r²SCAN predicts that the (101) surface of CaLaCo4As4 (space group P4/mmm) (7.4 Å film) (remark: doubtful: the cells may be in different spin or electronic states, so their differences needn't come from the stated change) has a largest on-site spin moment of 1.414 μ_B. r²SCAN predicts that Ti substituting for La in rhombohedral LaAlO3 (space group R-3c) (1 in 8) (remark: doubtful: the run may have ended in a false, metastable or unconverged electronic or spin state) has a largest on-site spin moment of 0.822 μ_B.